{"compound": "monoclinic InGa₃O₆", "space_group": "Cm", "system": "+2.4% uniaxial strain along [001]", "method": "PBE", "remark": "doubtful: the differences between the cells may be largely numerical noise or rounding", "hole effective mass mh* harmonically averaged over directions [m₀]": 3.485}
{"compound": "rhombohedral InBAsSb", "space_group": "R3m", "method": "LAK", "remark": "doubtful: the gap is so narrow that the bands may be inverted", "hole effective mass mh* harmonically averaged over directions [m₀]": 0.080}
{"compound": "monoclinic Pb₆SeTe₅", "space_group": "P2/m", "system": "+1.5% shear strain between [100] and [001]", "method": "PBE", "remark": "doubtful", "hole effective mass mh* harmonically averaged over directions [m₀]": 0.116}
{"compound": "sphalerite (ZnS)", "system": "+0.8% biaxial strain in the (001) plane", "measured": "unstrained ZnS (zincblende, F-43m): hole mass = 0.59 m_e (300 K)", "method": "GLLB-SC", "hole effective mass mh* harmonically averaged over directions [m₀]": 0.409}
{"compound": "LaNaOS", "space_group": "P4/nmm", "method": "PBE", "remark": "doubtful", "hole effective mass mh* harmonically averaged over directions [m₀]": 0.804}
{"compound": "TaSbO5", "space_group": "Amm2", "method": "LDA", "hole effective mass mh* harmonically averaged over directions [m₀]": 1.992}
{"compound": "NaAuBr2", "space_group": "R-3m", "method": "PBEsol", "hole effective mass mh* harmonically averaged over directions [m₀]": 0.899}
{"compound": "orthorhombic CaCO₃", "space_group": "Pnma", "system": "+1.6% biaxial strain in the (001) plane, other dimensions held", "method": "PBEsol", "remark": "doubtful", "hole effective mass mh* harmonically averaged over directions [m₀]": 2.750}